DFT-LDA run on wurtzite Al0.75Sc0.25N with Ga on 8.33% of the cation sites, (0001) film at -3% biaxial strain, one quasi-random Al32Sc12Ga4N48 cell, uniform polarization reversal through the layered hexagonal structure finished: half of the polarisation reversal 2P_s along the c-axis = 136.6 μC/cm²
r2SCAN meta-GGA run on wurtzite GaN with Gd on 16.7% of the cation sites, (0001) film at 0% biaxial strain, one quasi-random Ga40Gd8N48 cell, uniform polarization reversal through the layered hexagonal structure finished: half of the polarisation reversal 2P_s along the c-axis = 120.3 μC/cm²
r2SCAN meta-GGA run on wurtzite Al0.75Sc0.25N with Mg on 2.08% of the cation sites and O on 2.08% of the anion sites, stress-free, one quasi-random Al35Sc12MgN47O cell, uniform polarization reversal through the layered hexagonal structure finished: half of the polarisation reversal 2P_s along the c-axis = 116.6 μC/cm²
DFT (PBEsol) run on wurtzite-structure AlN with 25% of its cation sites occupied by Sc, (0001) film at -3% biaxial strain, one quasi-random Al36Sc12N48 cell, uniform polarization reversal through the layered hexagonal structure finished: half of the polarisation reversal 2P_s along the c-axis = 133.7 μC/cm²